Calculated properties

| Compound | Symmetry | Case | Theory | Remark | Resonant frequency of phonon–defect scattering [THz] |
|---|---|---|---|---|---|
| 3C-carborundum | F-43m | Cd_Si, defect charge +1, spin magnetic moment 3 μB | HSE06 (partly with r2SCAN force constants) + T-matrix | not checked against measurements; the defect's scattering is probably a little low; a weak resonance can come from the cell's size; leaves out scattering by the defect's spin or reorientation; from a small supercell, whose images affect the defect strongly | 3.8 |